Calculated properties

## SrBe2PAs (#107)
LDA results
hole mass (harmonic mean over directions): 0.155 m_e

## Tl2HgSiSe4 (#121)
HSE06 results
computed band gap: 1.45 eV

## BSe (R-3m)
rVV10 results
remark: without LO-TO splitting
highest zone-center phonon frequency: 1014 cm⁻¹

## TiNb2VN4 (#25)
HSE06 results
formation energy: -1.33 eV per atom